Nb4CoP (No. 124); r2SCAN meta-GGA; permittivity at 633 nm (ε1) 6.1; permittivity at 633 nm (ε2) 35
ScPdAgAu (I-4m2); r2SCAN meta-GGA; electrons per atom (filled shells, Sc 3d) 1.8; band centre from the Fermi level (filled shells, Sc 3d) -2.67 eV; electrons per atom (filled shells, Pd 4d) 9.4; band centre from the Fermi level (filled shells, Pd 4d) -3.11 eV; electrons per atom (filled shells, Ag 4d) 9.8; band centre from the Fermi level (filled shells, Ag 4d) -5.36 eV